1. BBr<sub>2</sub>MgNaO<sub>3</sub>Zn (R3): PBEsol mean electron effective mass 0.42 m_e
2. CdGa2SnAs4 (I-42m): r2SCAN (remark: doubtful: the gap is so narrow that the bands may be inverted) mean electron effective mass 0.02 m_e
3. Ba<sub>2</sub>ClLuO<sub>3</sub> (P4/nmm): OFR2 mean electron effective mass 0.67 m_e
4. K<sub>2</sub>Li<sub>2</sub>Se<sub>4</sub>Zr (C2/m): r2SCAN (remark: doubtful) mean electron effective mass 0.51 m_e
5. H<sub>6</sub>MnPt (R-3): r2SCAN+rVV10 mean electron effective mass 0.80 m_e
6. Br<sub>6</sub>MgTh (P-31m): HSE06+D3(BJ) mean electron effective mass 1.10 m_e
7. Cl<sub>6</sub>PbRbSb (P312): MVS mean electron effective mass 0.89 m_e
8. ZnAl2Se2S2 (P2): MN15-L mean electron effective mass 0.49 m_e
9. GeO<sub>3</sub>Sn (R3): r2SCAN mean electron effective mass 1.05 m_e
10. AsF<sub>5</sub>K<sub>2</sub> (I4mm): r2SCAN mean electron effective mass 1.16 m_e
11. Cu<sub>3</sub>Se<sub>3</sub>TaTe (R3m): PBEsol mean electron effective mass 1.04 m_e
12. In2AlGaTe4 (#8): r2SCAN mean electron effective mass 0.39 m_e
13. I<sub>6</sub>NaRb<sub>2</sub>Tl (R-3): r2SCAN+rVV10 mean electron effective mass 0.55 m_e
14. In<sub>3</sub>LiSb<sub>2</sub>Te<sub>2</sub> (P-4m2): r2SCAN+SOC mean electron effective mass 0.05 m_e
15. lithium hexafluorotitanate (P-31m): LDA (remark: doubtful) mean electron effective mass 8.33 m_e
16. Na<sub>2</sub>SnTe<sub>4</sub>Zn (I-4): r2SCAN+rVV10 mean electron effective mass 0.93 m_e
17. InPS<sub>2</sub>Se<sub>2</sub> (C2): TM mean electron effective mass 0.86 m_e
18. LaAlTa2O8 (Cmmm): PBEsol (remark: doubtful) mean electron effective mass 6.09 m_e
19. H<sub>6</sub>Rb<sub>2</sub>Si (Fm-3m): LDA mean electron effective mass 0.42 m_e
20. Br<sub>6</sub>PbSrTl<sub>2</sub> (R3): r2SCAN+rVV10 mean electron effective mass 0.98 m_e
21. Ag<sub>2</sub>Cl<sub>3</sub>Na (Immm): PBEsol mean electron effective mass 0.33 m_e
22. Cu<sub>2</sub>LuO<sub>2</sub>ScTe<sub>2</sub> (P4mm): r2SCAN mean electron effective mass 1.44 m_e
23. AlCuMg<sub>2</sub>S<sub>4</sub> (I-42m): r2SCAN mean electron effective mass 0.25 m_e
24. Cd<sub>2</sub>S<sub>3</sub>SeZn<sub>2</sub> (Pm): WC mean electron effective mass 0.12 m_e